According to PBE, GeSiN2O [P21, no. 4] has a lattice constant a of 5.411 Å, a lattice constant b of 5.029 Å, a lattice constant c of 5.429 Å, a density of 3.641 g/cm³, a mean distance to the nearest neighbour of 1.707 Å and a β of the conventional cell of 116.7 °.

At the r2SCAN level, a neutral Ga monovacancy in CsCl-type RuGa (simulation box of 32 atoms) shows a density of states within about 0.4 eV of the Fermi level of 0.884 states/eV per atom.

At the PET-MAD-S 1.6 (machine-learned potential) level, Heusler LiPd2Ga [Fm-3m, no. 225] shows a volume of 13.6 Å³ per atom.

According to SevenNet-0+D3(BJ) (machine-learned potential), Rb4Al3GaO8 [P-4m2] has a highest zone-centre vibration of the computed cell of 959.6 cm⁻¹.

According to PET-OMAD-S (machine-learned potential), a (11-20)-oriented SnSi5 surface [P3m1, no. 156] (H-capped slab of thickness 8.0 Å) has a surface energy relative to the bulk and H2 molecules of 0.096 J/m².

At the PBE level, a sheet of BiSbBr6 shows a mean distance to the nearest neighbour of 2.857 Å, a height between the outermost atoms of 3.334 Å, a lattice constant a of 7.300 Å and a mean distance from Br to its 2 nearest neighbours of 2.878 Å.

According to WC, a (10-10)-oriented ZrN surface [P63/mmc, no. 194] (film thickness 8.2 Å) (remark: doubtful) has a density of states within about 0.2 eV of the Fermi level of 0.355 states/eV per atom.

According to LDA, AlB2N3 [Amm2] (remark: doubtful: the cell and its end members may not have kept one structure) has an energy of mixing from BN and AlN in the P-6m2 structure of 135.6 meV/atom.

At the LDA level, a (001)-oriented rock-salt YN surface [Fm-3m, no. 225] (film thickness 12.1 Å) shows an ionization potential of 3.52 eV.

At the PBE level, a (11-20)-oriented Cu2InAlSe4 surface [P-3m1, no. 164] (film thickness 7.9 Å) shows a theoretical smallest direct gap of 1.607 eV.

Measurements on NaCl (Fm-3m) find a surface energy of 0.3 J/m² (experimental). According to PBE+D3, the (110) surface of rock-salt NaCl [Fm-3m] (9.9 Å film) has a surface energy of 0.50 J/m².

According to MS2, CsKTaCl6 [I-4m2] (remark: doubtful: the average over energy may be far from the value at the Fermi level itself, and can even change the other way) has a density of states within about 0.4 eV of the Fermi level of 0.549 states/eV per atom.

At the PBEsol level, a (0001)-oriented InGaO3 surface [R-3, no. 148] (film thickness 4.7 Å) shows a mean distance to the nearest neighbour of 1.994 Å, a distance between the film's outermost nuclei of 3.039 Å and a shortest distance between two atoms of 1.991 Å.

At the WC level, a sheet of WSSe [R3m] (2 layers) shows a hole mass (harmonic mean over directions) of 0.909 m_e.

At the PBEsol level, a neutral Al vacancy in AlWRu [P3m1] (27-atom cell) shows a density of states within about 0.4 eV of the Fermi level of 0.597 states/eV per atom.

At the LDA level, a free-standing 2D crystal of MoSeTe [P63mc, no. 186] (2 layers thick) (remark: doubtful) shows an electron affinity of 3.69 eV.